Calculated properties

We ran r2SCAN on Ga₃ZnLa₄ (#139) and found that its Fermi-level DOS projected onto La 5d orbitals (per eV per La atom) is 1.09, its Fermi-level DOS projected onto La 4f orbitals (per eV per La atom) is 0.11, its Fermi-level DOS projected onto Zn 3d orbitals (per eV per Zn atom) is 0.014, its Fermi-level DOS projected onto Ga 4s orbitals (per eV per Ga atom) is 0.036 and its Fermi-level DOS projected onto Ga 4p orbitals (per eV per Ga atom) is 0.49.